DFT results

r2SCAN gives the (1 0 2) surface plane of GaNb3O9 [Pmc21] a γ_surf of 0.87 J m⁻².
r2SCAN+rVV10 gives the (11-21) surface of RaTiO3 [P63/mmc] a γ_surf of 1.43 J m⁻².
r2SCAN predicts that the (1 0 1) surface plane of HfTi5N5 [C2/m] has a γ_surf of 1.71 J m⁻².
r2SCAN predicts that the (0 0 1) surface plane of Pt4Cu2ZnAl [P4/mmm] has a γ_surf of 1.89 J m⁻².